Simulation summary

Ni2Be2Cd [No. 139], spin polarisation off / DFT (r2SCAN) / volume per atom 11 Å^3/atom
Fe3Nb3SbTe3 [No. 160] / hybrid DFT (HSE06) / calculated smallest direct gap 0.98 eV
matlockite-type barium fluorochloride / PBE0 / calculated smallest direct gap 7.59 eV / crystallographic density Dx 4.50 g/cm^3 / ΔE vs. competing phases -41 meV per atom; vs lab value: density = 4.51 g/cm³ (tetragonal, 291 K)
Th2FeP2 [No. 194] / r²SCAN+rVV10 / crystallographic density Dx 9.20 g/cm^3 / cohesive energy 6.16 eV per atom / total density of states (TDOS) at EF 0.52 per eV per atom